First-principles data

With r2SCAN, we obtain for the (041) surface of Mg2Pd5Te [Pbam] a surface energy of 0.97 J/m².
Calculations on a monoclinic S4SiSr2(11-2) slab [P21/m, #11] with r2SCAN+rVV10 yield a surface energy of 0.58 J/m².